First-principles data

HSE12 run on Ta₂NbN₃ in P6₃/mmc, neutral interstitial B atom, periodic cell with 48 atoms finished: density of states within about 0.4 eV of the Fermi level = 0.217 states/eV per atom
DFT (LDA) run on CuAl₂O₄ in I4₁/amd finished: density of states within about 0.4 eV of the Fermi level = 0.723 states/eV per atom, largest spin moment on one atom = 0.000 μB
DFT-HSE06 run on hexagonal Cu₃P finished: density of states within about 0.4 eV of the Fermi level = 0.083 states/eV per atom
OFR2 run on Hf₃AlN in Cmcm, Ag substitutional on Hf (14-fold site), 1-in-18 replacement finished: density of states within about 0.4 eV of the Fermi level = 0.520 states/eV per atom
OFR2 run on Mg2Si in Pnma finished: density of states within about 0.4 eV of the Fermi level = 0.198 states/eV per atom
HSEsol run on ScBiSe in P4/nmm, neutral interstitial H atom, periodic cell with 24 atoms finished: density of states within about 0.4 eV of the Fermi level = 0.411 states/eV per atom
HISS run on Sc₈B₁₅C in P-6m2 finished: density of states within about 0.4 eV of the Fermi level = 0.208 states/eV per atom
rev-vdW-DF2 run on antiperovskite Ni₃InN, Sc substitutional on In, 1-in-8 replacement finished: density of states within about 0.4 eV of the Fermi level = 0.484 states/eV per atom